{"compound": "Al8Mo3", "space_group": "C2/m", "system": "V_Al–O_i pair, Al vacancy at the 4i site, nearest neighbor Al at 2.65 Å, β = 101°", "method": "LAK + defect scattering theory", "remark": "not checked against measurements; only the initial slope, as a whole at.% may add far less; may not be converged with the cell's size", "residual resistivity in the dilute limit (averaged over directions) [μΩ cm per at.%]": 7460}